Simulation summary

According to transition-state theory on rev-vdW-DF2//r2SCAN+rVV10, NH3 adsorbed on a full inhibitor layer of (dimethylamino)trimethylsilane (bound by SiMe3(NMe2) + H* → SiC3H9* + C2H7N; 0.7 per nm²) on model SiOCH: methylated a-SiO2, 2.8 Si-CH3 nm⁻², 1.4 OH nm⁻² (1.45 nm² periodic slab, gas held at 10 Pa) (remark: r2SCAN+rVV10 missed its lab check on layers' densities and losses; one patch of a glass that a learned potential made; the slab may have a lower form) has a log10 of the equilibrium fractional coverage by the intact molecule, ignoring reactions (250 °C) of -7.0.